{"formula": "theta-alumina", "sg": "#12", "case": "nitrogen–fluorine complex (N_O–F_O), charge -1, spin 1/2, on the O site with 3 Al at a mean 1.83 Å and the O site with 4 Al at a mean 1.93 Å, about C1 symmetry, nucleus: O with 3 Al at 1.78 to 1.88 Å, 3.4 Å from the atom with the most spin", "xc": "HSE06", "remark": "this charge is never the stable one", "a_iso(¹⁷O) [MHz]": -95.7, "A_dip(¹⁷O) (A∥ = A_iso + 2A_dip) [MHz]": -5.73, "eQV_zz/h at the ¹⁷O nucleus [MHz]": 3.14, "EFG asymmetry (V_xx − V_yy)/V_zz": 0.15, "spin-up minus spin-down electron count in the atom's Voronoi cell [electrons]": 0.062, "PAW-sphere s spin population of the atom [electrons]": 0.010}
{"formula": "monoclinic zirconia", "case": "substitutional nickel impurity at the zirconium site (Ni_Zr), charge +2, spin 1, about C1 symmetry, nucleus: O with 1 Ni at 1.92 Å and 2 Zr at 2.38 to 2.55 Å, with the most spin", "xc": "PBEsol on HSE06 geometries", "remark": "a lower, rearranged state exists", "a_iso(¹⁷O) [MHz]": -14.9, "A_dip(¹⁷O) (A∥ = A_iso + 2A_dip) [MHz]": -36.9, "eQV_zz/h at the ¹⁷O nucleus [MHz]": -4.41, "spin-up minus spin-down electron count in the atom's Voronoi cell [electrons]": 0.728}
{"formula": "hexagonal La2O3", "sg": "P-3m1", "case": "Ge on La's site next to Y on La's site, charge 0, spin 1/2, about Cs symmetry, nucleus: O with 1 Ge at 1.93 Å and 3 La at 2.51 to 2.53 Å, 1.93 Å from the atom with the most spin, mean of 2 alike", "xc": "PBEsol on HSE06 geometries", "remark": "this charge is never the stable one", "a_iso(¹⁷O) [MHz]": -90.5, "A_dip(¹⁷O) (A∥ = A_iso + 2A_dip) [MHz]": -18.0, "eQV_zz/h at the ¹⁷O nucleus [MHz]": -4.44, "spin-up minus spin-down electron count in the atom's Voronoi cell [electrons]": 0.134}
{"formula": "HfO2 (hafnium oxide)", "sg": "#29", "case": "hydrogen–fluorine complex (H_i–F_O), charge -1, spin 1/2, on the O site with 3 Hf at a mean 2.10 Å, about C1 symmetry, nucleus: O with 4 Hf at 2.10 to 2.24 Å, 3.93 Å from the atom with the most spin", "xc": "DD-PBE0 on HSE06 geometries", "remark": "this charge is never the stable one; the electron may be partly the host's own", "a_iso(¹⁷O) [MHz]": -12.3, "A_dip(¹⁷O) (A∥ = A_iso + 2A_dip) [MHz]": -3.69, "eQV_zz/h at the ¹⁷O nucleus [MHz]": -1.43, "spin-up minus spin-down electron count in the atom's Voronoi cell [electrons]": 0.061}